First-principles data

Q: What does r2SCAN with HSE06 band edges give for a native vanadium interstitial in scheelite-type LuVO4 [I41/a]?
A: The charge-state transition level (0/-) under the CBM is 0.46 eV.

Task: estimate the r2SCAN with HSE06 band edges result for Mo on V's site in AlVO4 [C2/m] (remark: further charges may be stable).
Answer: charge-state transition level (+/0) under the CBM 0.73 eV

Q: What does DD-RSH-CAM give for Va_O in calcium bismuth vanadium oxide (CaBi6V4O20) [P-1] (2i site at (0.06, 0.81, 0.42)) (remark: further charges may be stable)?
A: The charge-state transition level (2+/+) under the CBM is 1.70 eV and the charge-state transition level (+/0) under the CBM is 0.73 eV.

Task: estimate the r2SCAN with HSE06 band edges result for C_O in Sc2(SeO3)3 [P63/m] (12i site at (0.17, 0.75, 0.58)) (remark: further charges may be stable).
Answer: charge-state transition level (-/2-) under the CBM 1.68 eV

Q: What does r2SCAN with HSE06 band edges give for Ni_Zn in brannerite-type ZnV2O6 [C2/m]?
A: The charge-state transition level (0/-) under the CBM is 0.48 eV.

Q: What does r2SCAN with HSE06 band edges give for Ni_Si in orthorhombic Ba2SiO4 [Pnma]?
A: The charge-state transition level (3-/4-) under the CBM is 0.28 eV.

Q: What does r2SCAN with HSE06 band edges give for Zr_i in hafnium zirconium oxide (Hf3ZrO8) [P-1] (remark: further charges may be stable)?
A: The charge-state transition level (4+/3+) under the CBM is 2.47 eV.

Q: What does r2SCAN with HSE06 band edges give for Ba_Ni in 2H-BaNiO3 [P63/mmc]?
A: The charge-state transition level (-/2-) under the CBM is 0.65 eV.